DFT results

| compound | symmetry | case | functional | result |
|---|---|---|---|---|
| CuAlSeS | Cc | temperature: 600, carriers: holes, doping: 19 | DFT-r2SCAN | thermoelectric power factor (PF) anisotropy ratio, best/worst axis, with hole doping optimized for the best axis (AMSET, T = 600 K) 1.8; figure of merit zT at 600 K and optimal hole doping, using an assumed value of κ<sub>l</sub> 0.34; hole deformation potential 0.7 eV; ε<sub>inf</sub> specified in the AMSET settings 6.5; ε<sub>s</sub> (AMSET input) 8.4; effective polar optical phonon energy ħω_po 46 meV |
| half-Heusler TaRhSn | - | temperature: 600, carriers: holes, doping: 19 | DFT-r2SCAN | thermoelectric power factor (PF) anisotropy ratio, best/worst axis, with hole doping optimized for the best axis (AMSET, T = 600 K) 1.0; figure of merit zT at 600 K and optimal hole doping, using an assumed value of κ<sub>l</sub> 1.89; hole deformation potential 1.6 eV; ε<sub>inf</sub> specified in the AMSET settings 18.3; ε<sub>s</sub> (AMSET input) 26.7; effective polar optical phonon energy ħω_po 31 meV |
| Cu1 Pd1 S3 Sb1 | P2<sub>1</sub>2<sub>1</sub>2<sub>1</sub> | temperature: 600, carriers: holes, doping: 19 | DFT-r2SCAN | thermoelectric power factor (PF) anisotropy ratio, best/worst axis, with hole doping optimized for the best axis (AMSET, T = 600 K) 1.2; figure of merit zT at 600 K and optimal hole doping, using an assumed value of κ<sub>l</sub> 0.66; hole deformation potential 2.2 eV; ε<sub>inf</sub> specified in the AMSET settings 17.3 |
| Bi1 N1 Sr4 Te1 | I4mm | temperature: 600, carriers: holes, doping: 19 | DFT-r2SCAN | thermoelectric power factor (PF) anisotropy ratio, best/worst axis, with hole doping optimized for the best axis (AMSET, T = 600 K) 2.8; figure of merit zT at 600 K and optimal hole doping, using an assumed value of κ<sub>l</sub> 0.16; hole deformation potential 1.6 eV; ε<sub>inf</sub> specified in the AMSET settings 7.2 |
| BaAg4Se3 | Cmcm | temperature: 600, carriers: holes, doping: 19 | DFT-r2SCAN | thermoelectric power factor (PF) anisotropy ratio, best/worst axis, with hole doping optimized for the best axis (AMSET, T = 600 K) 9.7; figure of merit zT at 600 K and optimal hole doping, using an assumed value of κ<sub>l</sub> 0.18; hole deformation potential 2.7 eV; ε<sub>inf</sub> specified in the AMSET settings 9.7 |
| Ac1 As1 | Fm-3m | temperature: 600, carriers: holes, doping: 19 | DFT-r2SCAN | thermoelectric power factor (PF) anisotropy ratio, best/worst axis, with hole doping optimized for the best axis (AMSET, T = 600 K) 1.0; figure of merit zT at 600 K and optimal hole doping, using an assumed value of κ<sub>l</sub> 0.79; hole deformation potential 2.8 eV; ε<sub>inf</sub> specified in the AMSET settings 13.4; ε<sub>s</sub> (AMSET input) 39.4 |
| Ge1 S3 Tl2 | P-1 | temperature: 600, carriers: holes, doping: 19 | DFT-r2SCAN | thermoelectric power factor (PF) anisotropy ratio, best/worst axis, with hole doping optimized for the best axis (AMSET, T = 600 K) 7.6; figure of merit zT at 600 K and optimal hole doping, using an assumed value of κ<sub>l</sub> 0.23; hole deformation potential 1.8 eV; ε<sub>inf</sub> specified in the AMSET settings 6.3; ε<sub>s</sub> (AMSET input) 20.4 |
| As1 In1 Te1 Zn1 | R3m | temperature: 600, carriers: holes, doping: 19 | DFT-r2SCAN | thermoelectric power factor (PF) anisotropy ratio, best/worst axis, with hole doping optimized for the best axis (AMSET, T = 600 K) 1.0; figure of merit zT at 600 K and optimal hole doping, using an assumed value of κ<sub>l</sub> 0.73; hole deformation potential 2.2 eV; ε<sub>inf</sub> specified in the AMSET settings 10.2 |